{"formula": "orthorhombic AsO4P", "sg": "Pnma", "case": "vanadium substituting for phosphorus, 1 out of 8", "xc": "PBE+D3(BJ)", "theoretical widest gap near the Fermi level [eV]": 3.159, "theoretical gap between filled and empty levels [eV]": 3.159}
{"formula": "tetragonal diplatinum silicide (Pt2Si)", "sg": "I4/mmm", "case": "(100) facet, film thickness 3.9 Å", "xc": "PBE", "remark": "doubtful", "density of states within about 0.2 eV of the Fermi level [states/eV per atom]": 0.422}
{"formula": "monoclinic SSeSn", "sg": "Cm", "case": "nanosheet, thickness of 2 layers", "xc": "vdW-DF", "remark": "doubtful", "ionization energy [eV]": 6.1}
{"formula": "monoclinic GeMoSi5W2", "sg": "Cm", "case": "neutral vacancy on the silicon sublattice (next to 3 Ge, 1 Mo, 2 Si and 4 W), 27-atom supercell", "xc": "r2SCAN", "density of states within about 0.4 eV of the Fermi level [states/eV per atom]": 0.356}
{"formula": "HfZr2SnO8", "sg": "P-42m", "xc": "vdW-DF", "volume [Å³ per atom]": 12}
{"formula": "orthorhombic N8Si6Sr", "sg": "Imm2", "case": "carbon substituting for nitrogen (site 1 of 3), 1 out of 16", "xc": "PBEsol", "net spin moment of the cell [μB]": 1, "largest spin moment on one atom [μB]": 0.340}
{"formula": "2H-SiC", "sg": "P63mc", "case": "neutral C vacancy, 36-atom cell, Si-rich", "xc": "r2SCAN", "remark": "doubtful: it includes the strain energy of another functional's geometry", "formation energy [eV]": 4.7}
{"formula": "tetragonal KLiN2Sn", "sg": "P-4m2", "case": "indium substituting for tin, 16.7% In substitution", "xc": "B3LYP", "theoretical gap between filled and empty levels [eV]": 0.936, "net spin moment of the cell [μB]": 1, "largest spin moment on one atom [μB]": 0.167}